Simulation summary

At the PBEsol level, a 3-atom Ir cluster on bare C54-TiSi2(001) (energetically lowest form found, including reactive binding to the surface) (remark: the same calculation in r2SCAN+rVV10 missed its lab check; may include a change of the surface itself; it reacts with the surface, and a lower structure may well be missing; the thin slab distorts; the surface is metastable, as it has a lower form) shows an Eb = [n E_adatom/slab − E_cluster/slab − (n − 1) E_slab]/n of -0.40 eV, an E/atom above the bulk metal of -0.50 eV and a cluster binding energy per atom with respect to atoms in vacuum (> 0 if bound) of 8.87 eV.
At the r2SCAN+rVV10 level, gold cluster (n = 4) on a bare GaAs(110) substrate (lowest-energy geometry found, no chemical reaction with the support) (remark: this method missed its lab check; the flat form isn't level) shows an Eb = [n E_adatom/slab − E_cluster/slab − (n − 1) E_slab]/n of 0.59 eV, a detachment energy of one atom to an isolated adatom of 0.63 eV, an E/atom above the bulk metal of 0.76 eV, a cluster binding energy per atom with respect to atoms in vacuum (> 0 if bound) of 3.06 eV and a fragmentation energy into adsorbed clusters of 2 and 2 atoms of 0.45 eV.
At the PBEsol level, a 2-atom Ti cluster on Ta(110) (lowest form found, unreacted with the surface) (remark: the same calculation in r2SCAN+rVV10 missed its lab check) shows an Eb = [n E_adatom/slab − E_cluster/slab − (n − 1) E_slab]/n of 0.20 eV, a detachment energy of one atom to an isolated adatom of 0.40 eV, an E/atom above the bulk metal of 0.29 eV and a cluster binding energy per atom with respect to atoms in vacuum (> 0 if bound) of 5.53 eV.
At the r2SCAN+rVV10 level, a 5-atom Rh cluster on bare cubic TaN(100), distorted (lowest form found, unreacted with the surface) (remark: this method missed its lab check; a larger cell may hold a lower, longer shape; rests on an intact structure that is metastable against reacting with the surface; the slab's magnetism may be an artefact; a soft, vacancy-free slab, unlike the real crystal) shows an Eb = [n E_adatom/slab − E_cluster/slab − (n − 1) E_slab]/n of 0.43 eV, a detachment energy of one atom to an isolated adatom of 0.76 eV, an E/atom above the bulk metal of 0.88 eV, a cluster binding energy per atom with respect to atoms in vacuum (> 0 if bound) of 4.91 eV and a fragmentation energy into adsorbed clusters of 3 and 2 atoms of 1.28 eV.
At the RPBE level, silver cluster (n = 3) on a bare TiN(100) substrate (lowest-energy geometry found, no chemical reaction with the support) (remark: the same calculation in r2SCAN+rVV10 missed its lab check) shows an Eb = [n E_adatom/slab − E_cluster/slab − (n − 1) E_slab]/n of 0.31 eV, an E/atom above the bulk metal of 0.75 eV and a cluster binding energy per atom with respect to atoms in vacuum (> 0 if bound) of 1.26 eV.
At the r2SCAN+rVV10 level, a 4-atom Pt cluster on bare TaC(100) (lowest form found, unreacted with the surface) (remark: this method missed its lab check) shows an Eb = [n E_adatom/slab − E_cluster/slab − (n − 1) E_slab]/n of 0.51 eV, a detachment energy of one atom to an isolated adatom of 0.65 eV, an E/atom above the bulk metal of 0.53 eV, a cluster binding energy per atom with respect to atoms in vacuum (> 0 if bound) of 5.58 eV and a fragmentation energy into adsorbed clusters of 2 and 2 atoms of 0.65 eV.
At the rev-vdW-DF2 level, silver cluster (n = 4) on a bare AlN(10-10) substrate (lowest-energy geometry found, no chemical reaction with the support) (remark: the same calculation in r2SCAN+rVV10 missed its lab check) shows an Eb = [n E_adatom/slab − E_cluster/slab − (n − 1) E_slab]/n of 0.69 eV, a detachment energy of one atom to an isolated adatom of 1.06 eV, an E/atom above the bulk metal of 0.63 eV, a cluster binding energy per atom with respect to atoms in vacuum (> 0 if bound) of 2.13 eV and a fragmentation energy into adsorbed clusters of 2 and 2 atoms of 0.32 eV.
According to rev-vdW-DF2, a 5-atom Mo cluster on α-cristobalite SiO2(101) with 4.9 F per nm² (lowest form found, unreacted with the surface) (remark: the same calculation in r2SCAN+rVV10 missed its lab check; rests on an intact structure that is metastable against reacting with the surface; a cluster changed between flat and heaped in this method; the flat form may be barely stable, or a saddle; its magnetic state differs between methods) has an Eb = [n E_adatom/slab − E_cluster/slab − (n − 1) E_slab]/n of 3.45 eV, a detachment energy of one atom to an isolated adatom of 4.68 eV, an E/atom above the bulk metal of 3.11 eV, a cluster binding energy per atom with respect to atoms in vacuum (> 0 if bound) of 3.65 eV and a fragmentation energy into adsorbed clusters of 3 and 2 atoms of 5.24 eV.
According to RPBE, iridium cluster (n = 4) on a bare IrO2(110) substrate (lowest-energy geometry found, no chemical reaction with the support) (remark: the same calculation in r2SCAN+rVV10 missed its lab check; may include a change of the surface itself; the thin slab distorts) has an Eb = [n E_adatom/slab − E_cluster/slab − (n − 1) E_slab]/n of 1.48 eV, a detachment energy of one atom to an isolated adatom of 2.47 eV, an E/atom above the bulk metal of 1.60 eV, a cluster binding energy per atom with respect to atoms in vacuum (> 0 if bound) of 4.93 eV and a fragmentation energy into adsorbed clusters of 2 and 2 atoms of 2.01 eV.
At the rev-vdW-DF2 level, Ir_3 cluster on monolayer WSe2 (lowest-energy geometry found, no chemical reaction with the support) (remark: the same calculation in r2SCAN+rVV10 missed its lab check) shows an Eb = [n E_adatom/slab − E_cluster/slab − (n − 1) E_slab]/n of 1.22 eV, an E/atom above the bulk metal of 3.65 eV and a cluster binding energy per atom with respect to atoms in vacuum (> 0 if bound) of 4.06 eV.
At the rev-vdW-DF2 level, Fe_2/graphene (lowest-energy geometry found, no chemical reaction with the support) (remark: the same calculation in r2SCAN+rVV10 missed its lab check) shows an Eb = [n E_adatom/slab − E_cluster/slab − (n − 1) E_slab]/n of 0.86 eV, a detachment energy of one atom to an isolated adatom of 1.72 eV, an E/atom above the bulk metal of 3.31 eV and a cluster binding energy per atom with respect to atoms in vacuum (> 0 if bound) of 1.73 eV.
According to r2SCAN+rVV10, a 3-atom Pt cluster on bare wurtzite ZnO(10-10) (lowest form found, unreacted with the surface) (remark: this method missed its lab check; rests on an intact structure that is metastable against reacting with the surface; the flat form isn't level) has an Eb = [n E_adatom/slab − E_cluster/slab − (n − 1) E_slab]/n of 1.08 eV, a detachment energy of one atom to an isolated adatom of 2.00 eV, an E/atom above the bulk metal of 1.94 eV and a cluster binding energy per atom with respect to atoms in vacuum (> 0 if bound) of 4.17 eV.
At the PBEsol level, Mg4 cluster on W(110) (lowest-energy geometry found, no chemical reaction with the support) (remark: the same calculation in r2SCAN+rVV10 missed its lab check) shows an Eb = [n E_adatom/slab − E_cluster/slab − (n − 1) E_slab]/n of 0.06 eV, an E/atom above the bulk metal of -0.62 eV, a cluster binding energy per atom with respect to atoms in vacuum (> 0 if bound) of 2.34 eV and a fragmentation energy into adsorbed clusters of 2 and 2 atoms of 0.16 eV.
According to RPBE, Ru6 cluster on Rh(111) (lowest-energy geometry found, no chemical reaction with the support) (remark: the same calculation in r2SCAN+rVV10 missed its lab check) has an Eb = [n E_adatom/slab − E_cluster/slab − (n − 1) E_slab]/n of 0.89 eV, a detachment energy of one atom to an isolated adatom of 1.36 eV, an E/atom above the bulk metal of 1.10 eV, a cluster binding energy per atom with respect to atoms in vacuum (> 0 if bound) of 4.87 eV, a fragmentation energy into adsorbed clusters of 4 and 2 atoms of 1.55 eV and a fragmentation energy into adsorbed clusters of 3 and 3 atoms of 1.74 eV.
According to PBEsol, zinc cluster (n = 4) on a bare monoclinic-phase HfO2(-111) substrate (lowest-energy geometry found, no chemical reaction with the support) (remark: the same calculation in r2SCAN+rVV10 missed its lab check) has an Eb = [n E_adatom/slab − E_cluster/slab − (n − 1) E_slab]/n of 0.29 eV, a detachment energy of one atom to an isolated adatom of 0.38 eV, an E/atom above the bulk metal of 0.92 eV, a cluster binding energy per atom with respect to atoms in vacuum (> 0 if bound) of 0.67 eV and a fragmentation energy into adsorbed clusters of 2 and 2 atoms of 0.78 eV.
At the r2SCAN+rVV10 level, Mg cluster with 5 atoms on H-covered Si(111), at one H per top Si atom (lowest-energy geometry found, no chemical reaction with the support) (remark: this method missed its lab check; a larger cell may hold a lower, longer shape; rests on an intact structure that is metastable against reacting with the surface) shows an Eb = [n E_adatom/slab − E_cluster/slab − (n − 1) E_slab]/n of 0.44 eV, a detachment energy of one atom to an isolated adatom of 0.53 eV, an E/atom above the bulk metal of 1.27 eV, a cluster binding energy per atom with respect to atoms in vacuum (> 0 if bound) of 0.54 eV and a fragmentation energy into adsorbed clusters of 3 and 2 atoms of 1.11 eV.
At the PBEsol level, a 4-atom Au cluster on bare α-Al2O3(0001) (lowest form found, unreacted with the surface) (remark: the same calculation in r2SCAN+rVV10 missed its lab check; the flat form isn't level) shows an Eb = [n E_adatom/slab − E_cluster/slab − (n − 1) E_slab]/n of 1.46 eV, a detachment energy of one atom to an isolated adatom of 2.04 eV, an E/atom above the bulk metal of 1.26 eV, a cluster binding energy per atom with respect to atoms in vacuum (> 0 if bound) of 2.47 eV and a fragmentation energy into adsorbed clusters of 2 and 2 atoms of 0.95 eV.
According to HSE06+D3(BJ)//r2SCAN+rVV10, tin cluster (n = 6) on a bare MgO(100) substrate (lowest-energy geometry found, no chemical reaction with the support) (remark: the same calculation in r2SCAN+rVV10 missed its lab check; the program warned about an electronic state) has an Eb = [n E_adatom/slab − E_cluster/slab − (n − 1) E_slab]/n of 1.40 eV.
At the PBEsol level, Ta3 cluster on Al(111) (lowest-energy geometry found, no chemical reaction with the support) (remark: the same calculation in r2SCAN+rVV10 missed its lab check) shows an Eb = [n E_adatom/slab − E_cluster/slab − (n − 1) E_slab]/n of 1.78 eV, an E/atom above the bulk metal of 2.05 eV and a cluster binding energy per atom with respect to atoms in vacuum (> 0 if bound) of 6.88 eV.
At the RPBE level, a 5-atom Al cluster on Ru(0001), with a full layer of H in fcc hollows (lowest-energy geometry found, no chemical reaction with the support) (remark: the same calculation in r2SCAN+rVV10 missed its lab check; a larger cell may hold a lower, longer shape; rests on an intact structure that is metastable against reacting with the surface) shows an Eb = [n E_adatom/slab − E_cluster/slab − (n − 1) E_slab]/n of 0.49 eV, a detachment energy of one atom to an isolated adatom of 0.58 eV, an E/atom above the bulk metal of 0.33 eV, a cluster binding energy per atom with respect to atoms in vacuum (> 0 if bound) of 2.83 eV and a fragmentation energy into adsorbed clusters of 3 and 2 atoms of 0.40 eV.
At the PBEsol level, Sb ad-cluster of 3 atoms on a freestanding MoS2 sheet one layer thick, lacking one in 16 of its top S atoms (lowest-energy geometry found, no chemical reaction with the support) (remark: the same calculation in r2SCAN+rVV10 missed its lab check; each separated part has a vacancy of its own; a cluster changed between flat and heaped in this method; the flat form isn't level) shows an Eb = [n E_adatom/slab − E_cluster/slab − (n − 1) E_slab]/n of -0.91 eV and a detachment energy of one atom to an isolated adatom of -0.86 eV.
At the RPBE level, a 2-atom Nb cluster on Cu(111) (lowest form found, unreacted with the surface) (remark: the same calculation in r2SCAN+rVV10 missed its lab check) shows an Eb = [n E_adatom/slab − E_cluster/slab − (n − 1) E_slab]/n of 1.33 eV, a detachment energy of one atom to an isolated adatom of 2.66 eV, an E/atom above the bulk metal of 2.10 eV and a cluster binding energy per atom with respect to atoms in vacuum (> 0 if bound) of 4.29 eV.
At the PBEsol level, 2-atom Co cluster on clean Ge(100), p(2×2) asymmetric-dimer reconstruction (energetically lowest form found, including reactive binding to the surface) (remark: the same calculation in r2SCAN+rVV10 missed its lab check; an atom lies within the surface; it reacts with the surface, and a lower structure may well be missing) shows an Eb = [n E_adatom/slab − E_cluster/slab − (n − 1) E_slab]/n of 0.70 eV, an E/atom above the bulk metal of 0.35 eV and a cluster binding energy per atom with respect to atoms in vacuum (> 0 if bound) of 5.47 eV.
According to PBEsol, a cluster of 6 Rh atoms on the clean β-Mo2N(001) surface (lowest-energy geometry found, no chemical reaction with the support) (remark: the same calculation in r2SCAN+rVV10 missed its lab check; the flat form isn't level) has an Eb = [n E_adatom/slab − E_cluster/slab − (n − 1) E_slab]/n of 0.04 eV, a detachment energy of one atom to an isolated adatom of -0.21 eV, an E/atom above the bulk metal of 0.63 eV and a cluster binding energy per atom with respect to atoms in vacuum (> 0 if bound) of 6.05 eV.